- 4H-SiC [P63mc], S on C's site next to Ti on Si's site, 4H polytype, charge +1, spin 1/2, on the quasi-cubic site of C and the quasi-cubic site of Si, about Cs symmetry: HSE06 (remark: not fully relaxed) N↑ − N↓ summed over all C atoms 0.11 electrons, N↑ − N↓ summed over all S atoms 0.03 electrons, N↑ − N↓ summed over all Si atoms 0.12 electrons, N↑ − N↓ summed over all Ti atoms 0.75 electrons